Simulation summary

Be2SnSiP4 (I-4); r2SCAN; band gap's slope at 300 K (by vibrations at a fixed lattice) -0.23 meV/K; band gap's zero point shift (by vibrations at a fixed lattice) -78 meV; band gap's shift at 300 K (by vibrations at a fixed lattice) -117 meV
GeSi7 (P-43m); r2SCAN; band gap's slope at 300 K (by thermal expansion) 0.01 meV/K; band gap's zero point shift (by thermal expansion) 9 meV; band gap's shift at 300 K (by thermal expansion) 10 meV
ZnAlON (Pmc21); r2SCAN; band gap's slope at 300 K (by thermal expansion) -0.05 meV/K; band gap's zero point shift (by thermal expansion) -33 meV; band gap's shift at 300 K (by thermal expansion) -38 meV
CoSb2-type rhodium diphosphide; r2SCAN; band gap's slope at 300 K -0.32 meV/K; band gap's zero point shift -75 meV; band gap's shift at 300 K -133 meV; band gap's change from 0 to 300 K -58 meV; mean electronic permittivity 19.20
Ag2SiS3 (P21/c); r2SCAN; band gap's slope at 300 K -0.58 meV/K; band gap's zero point shift -125 meV; band gap's shift at 300 K -252 meV; band gap's change from 0 to 300 K -127 meV; mean electronic permittivity 5.80
ordered Cd0.875Zn0.125Te (F-43m); r2SCAN; band gap's slope at 300 K (by thermal expansion) -0.05 meV/K; band gap's zero point shift (by thermal expansion) -10 meV; band gap's shift at 300 K (by thermal expansion) -19 meV
cubic double perovskite barium zinc tungstate; r2SCAN; band gap's slope at 300 K -0.53 meV/K; band gap's zero point shift -469 meV; band gap's shift at 300 K -544 meV; band gap's change from 0 to 300 K -75 meV; mean electronic permittivity 4.60
BaTi4O9 (Pmmn); r2SCAN; band gap's slope at 300 K (by vibrations at a fixed lattice) -0.61 meV/K; band gap's zero point shift (by vibrations at a fixed lattice) -617 meV; band gap's shift at 300 K (by vibrations at a fixed lattice) -712 meV